First-principles data

When the etch step (*Ge)2SiCl2 + Cl(g) → (*Ge)SiCl3 + *Ge• (Cl• breaking the Si-Ge back bond, from the Si side; once the site has reacted with 1 Cl2; Ge in place of two of the site's Si neighbours) on Si(100)-(2×1), with one Cl on each dimer atom (1.18 nm² cell) is calculated with HSE06-D3(BJ)//r2SCAN+rVV10 with a ωB97M-V cluster correction (remark: not checked against measurements; includes the strain of a crowded layer; without the halogen atom's spin-orbit coupling), the adsorption energy before reaction (negative if bound) is -0.24 eV.

We ran rev-vdW-DF2//r2SCAN+rVV10 on the etch step (*O)3TiF + HCl(g) → (*O)2TiClF···*OH (HCl adding across the Ti-O back bond; Ti in place of the reacting Si atom) on α-cristobalite SiO2(101) with 4.9 single silanols per nm² (1.63 nm² cell) (remark: not checked against measurements) and found that its reactant adsorption energy (negative if bound) is -0.47 eV, its reaction energy ΔE$_{r}$ (product relative to isolated reactants) is -0.28 eV and its energy change on forming the product from the separated reactants at the most favourable site identified is -0.65 eV.